Computed values

YRu2As2 (yttrium ruthenium arsenide) [I4/mmm, tetragonal] / r2SCAN+rVV10 / ΔH_f -0.8 eV per atom
BeSnB2O5 [P2_1/c, monoclinic] / r2SCAN / ΔH_f -2.4 eV per atom